Within r²SCAN-D4/SMD//B3LYP-D4, the aqueous cleavage of the Si-Si bond of Si(OH)3-Si(SiH3)(GeH3)2 (a cluster model of SiGe) by water (3 further explicit waters, in pure water, associative path) (remark: this method missed its lab check; in ωB97M-V/SMD it lies below a neighboring minimum, so is no barrier from that side) is found to have a ΔG‡ for H transfer via TS3 measured from the separated reactants at 25 °C of 26.3 kJ/mol.